amorphous Al2O3 with 7.2 F per nm², surface Al atom (bonded to F and 4 O, and to Cl of the adsorbate; 1.8 Å below the adsorbate-free surface's top heavy atom) beside intact adsorbed SiMe3Cl, coverage 0.90 per nm²; HSE06 ΔSCF on r²SCAN+rVV10 geometries (remark: its lab check passed, but had no case like this; one small patch, and a learned potential made the glass; the surface is metastable, as it has a lower form; its calibration, in a metal, may not carry over); aluminum 2p3/2 ionisation energy referred to the adsorbate-free surface's vacuum level after calibration against a single measured line: 81.87 eV
pristine RuAl (110) facet, surface Al atom (bonded to 6 Ru and 4 Al, and to Cl and Mo of the adsorbate; 0.2 Å below the adsorbate-free surface's top heavy atom) beside intact adsorbed MoO2Cl2, at a coverage of 1.00/nm²; RPBE ΔSCF on r²SCAN+rVV10 geometries (remark: its lab check passed, but had no case like this; partly dissociated, with a bond stretched by over 18%; its calibration, in a metal, may not carry over; at best metastable, as a reacted form is lower); Al 2p3/2 BE (vs. EF, one-point calibration to experiment): 72.28 eV